Computed values

scalar-relativistic r2SCAN predicts that an isolated neutral Al–I atom pair (lowest state found, φ defined by V(r) = (Z_1Z_2e²/4πε_0r)φ(r)) (remark: not checked against measurements) has an interatomic screening function at 0.6 Å separation of 0.0467, an interatomic screening function at 0.7 Å separation of 0.0336, an interatomic screening function at 0.8 Å separation of 0.0237, an interatomic screening function at 0.9 Å separation of 0.0169, an interatomic screening function at 1 Å separation of 0.0123 and an interatomic screening function at 1.1 Å separation of 0.00920.
scalar-relativistic r2SCAN gives an isolated neutral Tc–Hg atom pair (lowest state found, φ defined by V(r) = (Z_1Z_2e²/4πε_0r)φ(r)) (remark: not checked against measurements) an interatomic screening function at 0.9 Å separation of 0.00803 and an interatomic screening function at 1 Å separation of 0.00553.
scalar-relativistic r2SCAN predicts that an isolated neutral Sc–Hf atom pair (lowest state found, φ defined by V(r) = (Z_1Z_2e²/4πε_0r)φ(r)) (remark: not checked against measurements) has an interatomic screening function at 0.3 Å separation of 0.118, an interatomic screening function at 0.35 Å separation of 0.0917, an interatomic screening function at 0.4 Å separation of 0.0717, an interatomic screening function at 0.45 Å separation of 0.0562, an interatomic screening function at 0.5 Å separation of 0.0445 and an interatomic screening function at 0.6 Å separation of 0.0291.
scalar-relativistic r2SCAN predicts that an isolated neutral Ag–Pt atom pair (lowest state found, φ defined by V(r) = (Z_1Z_2e²/4πε_0r)φ(r)) (remark: not checked against measurements; lacks spin-orbit coupling, which matters here) has an interatomic screening function at 1.8 Å separation of 0.000191, an interatomic screening function at 2 Å separation of 1.75e-05, an interatomic screening function at 2.2 Å separation of -6.3e-05 and an interatomic screening function at 2.4 Å separation of -0.000100.
scalar-relativistic r2SCAN gives an isolated neutral Cl–W atom pair (lowest state found, φ defined by V(r) = (Z_1Z_2e²/4πε_0r)φ(r)) (remark: not checked against measurements) an interatomic screening function at 0.3 Å separation of 0.122, an interatomic screening function at 0.35 Å separation of 0.0947, an interatomic screening function at 0.4 Å separation of 0.0749, an interatomic screening function at 0.45 Å separation of 0.0593, an interatomic screening function at 0.5 Å separation of 0.0472 and an interatomic screening function at 0.6 Å separation of 0.0311.
scalar-relativistic r2SCAN gives an isolated neutral He–Na atom pair (lowest state found, φ defined by V(r) = (Z_1Z_2e²/4πε_0r)φ(r)) (remark: not checked against measurements) an interatomic screening function at 1.2 Å separation of 0.0166, an interatomic screening function at 1.3 Å separation of 0.0119, an interatomic screening function at 1.4 Å separation of 0.00857, an interatomic screening function at 1.5 Å separation of 0.00629, an interatomic screening function at 1.6 Å separation of 0.00474 and an interatomic screening function at 1.8 Å separation of 0.00294.
scalar-relativistic r2SCAN gives an isolated neutral Ti–Sr atom pair (lowest state found, φ defined by V(r) = (Z_1Z_2e²/4πε_0r)φ(r)) (remark: not checked against measurements; r2SCAN's free Ti atom has a configuration that isn't the lowest in CCSD(T)) an interatomic screening function at 1.5 Å separation of 0.00205, an interatomic screening function at 1.6 Å separation of 0.00145, an interatomic screening function at 1.8 Å separation of 0.000715, an interatomic screening function at 2 Å separation of 0.000317, an interatomic screening function at 2.2 Å separation of 0.000111 and an interatomic screening function at 2.4 Å separation of -5.2e-06.
scalar-relativistic r2SCAN gives an isolated neutral Ar–La atom pair (lowest state found, φ defined by V(r) = (Z_1Z_2e²/4πε_0r)φ(r)) (remark: not checked against measurements; r2SCAN's free La atom has a configuration that isn't the lowest in CCSD(T)) an interatomic screening function at 2.8 Å separation of 5.19e-05, an interatomic screening function at 3 Å separation of 2.57e-05, an interatomic screening function at 3.25 Å separation of 1.11e-05 and an interatomic screening function at 3.5 Å separation of 5.06e-06.
scalar-relativistic r2SCAN gives an isolated neutral N–Ir atom pair (lowest state found, φ defined by V(r) = (Z_1Z_2e²/4πε_0r)φ(r)) (remark: not checked against measurements; lacks spin-orbit coupling, which matters here) an interatomic screening function at 0.8 Å separation of 0.0139, an interatomic screening function at 0.9 Å separation of 0.00851, an interatomic screening function at 1 Å separation of 0.00497, an interatomic screening function at 1.1 Å separation of 0.00260, an interatomic screening function at 1.2 Å separation of 0.00100 and an interatomic screening function at 1.3 Å separation of -3.69e-05.
scalar-relativistic r2SCAN predicts that an isolated neutral N–V atom pair (lowest state found, φ defined by V(r) = (Z_1Z_2e²/4πε_0r)φ(r)) (remark: not checked against measurements; r2SCAN's free V atom has a configuration that isn't the lowest in CCSD(T)) has an interatomic screening function at 1.3 Å separation of -0.00146 and an interatomic screening function at 1.4 Å separation of -0.00254.
scalar-relativistic r2SCAN gives an isolated neutral Ge–Rh atom pair (lowest state found, φ defined by V(r) = (Z_1Z_2e²/4πε_0r)φ(r)) (remark: not checked against measurements) an interatomic screening function at 0.7 Å separation of 0.0220, an interatomic screening function at 0.8 Å separation of 0.0153, an interatomic screening function at 0.9 Å separation of 0.0108, an interatomic screening function at 1 Å separation of 0.00754, an interatomic screening function at 1.1 Å separation of 0.00517 and an interatomic screening function at 1.2 Å separation of 0.00342.
scalar-relativistic r2SCAN predicts that an isolated neutral Mg–K atom pair (lowest state found, φ defined by V(r) = (Z_1Z_2e²/4πε_0r)φ(r)) (remark: not checked against measurements) has an interatomic screening function at 0.4 Å separation of 0.133, an interatomic screening function at 0.45 Å separation of 0.110, an interatomic screening function at 0.5 Å separation of 0.0899, an interatomic screening function at 0.6 Å separation of 0.0623, an interatomic screening function at 0.7 Å separation of 0.0454 and an interatomic screening function at 0.8 Å separation of 0.0348.
scalar-relativistic r2SCAN predicts that an isolated neutral La–Au atom pair (lowest state found, φ defined by V(r) = (Z_1Z_2e²/4πε_0r)φ(r)) (remark: not checked against measurements; r2SCAN's free La atom has a configuration that isn't the lowest in CCSD(T)) has an interatomic screening function at 2 Å separation of 2.63e-05, an interatomic screening function at 2.2 Å separation of -6.18e-05 and an interatomic screening function at 2.4 Å separation of -0.000113.
scalar-relativistic r2SCAN gives an isolated neutral Ca–Br atom pair (lowest state found, φ defined by V(r) = (Z_1Z_2e²/4πε_0r)φ(r)) (remark: not checked against measurements) an interatomic screening function at 0.6 Å separation of 0.0428, an interatomic screening function at 0.7 Å separation of 0.0309, an interatomic screening function at 0.8 Å separation of 0.0231, an interatomic screening function at 0.9 Å separation of 0.0172, an interatomic screening function at 1 Å separation of 0.0126 and an interatomic screening function at 1.1 Å separation of 0.00923.
scalar-relativistic r2SCAN predicts that an isolated neutral Xe–Lu atom pair (lowest state found, φ defined by V(r) = (Z_1Z_2e²/4πε_0r)φ(r)) (remark: not checked against measurements) has an interatomic screening function at 0.4 Å separation of 0.0602, an interatomic screening function at 0.45 Å separation of 0.0465, an interatomic screening function at 0.5 Å separation of 0.0367, an interatomic screening function at 0.6 Å separation of 0.0239, an interatomic screening function at 0.7 Å separation of 0.0159 and an interatomic screening function at 0.8 Å separation of 0.0108.
scalar-relativistic r2SCAN gives an isolated neutral Nb–Ba atom pair (lowest state found, φ defined by V(r) = (Z_1Z_2e²/4πε_0r)φ(r)) (remark: not checked against measurements) an interatomic screening function at 0.35 Å separation of 0.0916, an interatomic screening function at 0.4 Å separation of 0.0720, an interatomic screening function at 0.45 Å separation of 0.0583, an interatomic screening function at 0.5 Å separation of 0.0481, an interatomic screening function at 0.6 Å separation of 0.0330 and an interatomic screening function at 0.7 Å separation of 0.0224.